## Cu2HgSnTe4 [I-42m]
r2SCAN+rVV10 results
theoretical Eg (with SOC): 0.00 eV

## SnSe1.741Te0.259 [P-3m1], random alloy
HSE06 results
theoretical Eg (with SOC): 0.90 eV